Calculated properties

* LaCuTe2 (space group R-3m): DD-r2SCANH with spin-orbit coupling DD-r²SCANH direct–fundamental gap difference E_g,dir − E_g 0.67 eV
* cadmium tin phosphide chalcopyrite: HSE06+D3 magnetic moment 0.00 μ_B/atom